DFT results

Task: estimate the DFT-r2SCAN result for an O atom (bonded to 1 In, 1 Ga and 1 Zn; 3.03 Å from the defect) at an O vacancy (charge 0; the missing O was bonded to 1 In and 2 Ga; nearest metals Ga at 1.5 Å, In at 1.9 Å, Ga at 2.7 Å, Zn at 3.2 Å and Zn at 3.3 Å) in reduced-density amorphous InGaZnO4 (ρ = 4.75 g cm⁻³) (remark: such values missed their lab check; a learned potential made the glass).
Answer: quadrupole coupling C_Q of ¹⁷O 5.26 MHz and field-gradient asymmetry η 0.09